We ran BEEF-vdW on SrCaNI (space group P63mc, hexagonal) and found that its hole mass (harmonic mean over directions) is 5.337 m_e, its shear modulus (Hill average) is 25.97 GPa, its Young's modulus (Hill average) is 65.07 GPa, its energy relative to the R-3m structure is -1.20 meV/atom and its Poisson's ratio (Hill average) is 0.253.

We ran r2SCAN on Cs2Rb2KCuSb2 (space group R-3m, rhombohedral) (under biaxial strain of +2% in the (10-10) plane) and found that its volume is 42.2 Å³/atom.

When C4HClN2S2 (space group P21/c, monoclinic) (1.5 GPa) is calculated with HSE06+D3(BJ), the computed band gap is 2.27 eV.

We ran DD-r²SCANH on CsCl-type CsBr (space group Pm-3m, cubic) (under biaxial strain of -0.8% in the (110) plane) and found that its computed smallest direct gap is 7.140 eV. Experiment gives unstrained CsBr (Pm-3m) a band gap of 7.3 eV.